DFT results

Calculations on stannite Cu2CdSiTe4 (I-42m) (+2.4% uniaxial strain along [110], other dimensions held) with DFT-PBEsol yield an average nearest-neighbor distance ⟨dNN⟩ of 2.599 Å, a shortest Si–neighbor distance in the first coordination shell of 2.567 Å and a d_max from Si to its first coordination shell of 2.575 Å.